HSE06 (partly with r²SCAN force constants) + T-matrix and Boltzmann transport run on B3 aluminium arsenide, Al-site Ni, defect conc. 1E20/cm³, zero charge, 3 unpaired e⁻ (remark: the same calculation in r2SCAN missed its lab check; leaves out scattering by the defect's spin or reorientation) finished: reduction in lattice thermal conductivity at 300 K = 53 %, additional thermal resistivity at 300 K = 11 m K/kW
HSE06 (partly with r²SCAN force constants) + T-matrix and Boltzmann transport run on ZB indium monophosphide, In-site As, q = +1, 1 unpaired spin, defect density 1e20 cm⁻³, without phonon-carrier scattering (remark: the same calculation in r2SCAN missed its lab check on dopants that give free carriers; the defect's scattering is probably a little low; leaves out scattering by the defect's spin or reorientation; from a small supercell, whose images affect the defect strongly) finished: reduction in lattice thermal conductivity at 300 K = 72 %, additional thermal resistivity at 300 K = 35 m K/kW
r²SCAN + T-matrix and Boltzmann transport run on zincblende Ge0.5Si0.5 in F-43m, Fe interstitial, ordered model, q = +1, spin moment 3 μ_B, without phonon-carrier scattering, n_def = 1×10²⁰ cm⁻³ (remark: this method missed its lab check on dopants that give free carriers; leaves out scattering by the defect's spin or reorientation; rough, as its electronic state depends on the k-points; the real, disordered material conducts heat much less well) finished: reduction in lattice thermal conductivity at 300 K = 57 %, additional thermal resistivity at 300 K = 10 m K/kW
r²SCAN + T-matrix and Boltzmann transport run on zinc-blende InAs in F-43m, Co on In's site, charge -1, 3 unpaired electrons, no free-carrier scattering, 1e20 defects/cm³ (remark: this method missed its lab check on dopants that give free carriers; the defect's scattering is probably a little low; leaves out scattering by the defect's spin or reorientation; the host's gap nearly or wholly closes in this functional) finished: reduction in lattice thermal conductivity at 300 K = 23 %, additional thermal resistivity at 300 K = 12 m K/kW